Compound, Symmetry, Functional, Density [g/cm3], Cohesive energy of the solid [eV per atom], DOS at EF [per eV per atom]
NbTcO4, Pbcn, r²SCAN, 6.49, 6.28, 0.062